First-principles data

DFT-r2SCAN run on HfAgZn (P4/nmm, #129), (100)-oriented surface, 7.8 Å thick film finished: surface energy per unit area = 1.7 J/m²
DFT-PBEsol run on MgPd5Al4 (P4/mmm, #123) finished: E_form = -0.9 eV/atom